DFT results

| Crystal | Symmetry | System | Method | Summed spin population Σρ(Al) [electrons] | Summed spin population Σρ(Au) [electrons] | Summed spin population Σρ(O) [electrons] |
|---|---|---|---|---|---|---|
| alpha-aluminum oxide | No. 167 | gold substitutional on aluminum (Au(Al)), -1 charge state, S = 1/2, symmetry close to C1 | hybrid DFT (HSE06) | 0.00 | 0.57 | 0.43 |